Within LAK on r2SCAN geometries, an O atom (bonded to 1 In, 1 Ga and 2 Zn; to 1 In, 1 Ga and 1 Zn without the defect; 3.06 Å from the defect) at interstitial H (charge -1; as a hydroxyl; nearest metals Zn at 2.4 Å, Ga at 2.5 Å, Ga at 2.7 Å, Zn at 2.9 Å and Zn at 2.9 Å) in glassy InGaZnO4 (remark: such values missed their lab check; a learned potential made the glass; it may ionize in a larger cell; metals trap two of the electrons, and in HSE06 such forms are almost never as stable as charge +1) is found to have a quadrupole coupling C_Q of ¹⁷O of -3.19 MHz.
An O atom (bonded to 2 In and 1 Ga; 2.96 Å from the defect) at interstitial H (charge +1; as a hydroxyl; nearest metals Ga at 2.3 Å, Ga at 2.5 Å, In at 2.7 Å, In at 3.1 Å and In at 3.3 Å) in amorphous indium-gallium oxide (2:1 In:Ga) was studied in LAK on r2SCAN geometries (remark: such values missed their lab check; a learned potential made the glass; includes a lasting rearrangement of the glass), where its quadrupole coupling C_Q of ¹⁷O equals 4.59 MHz.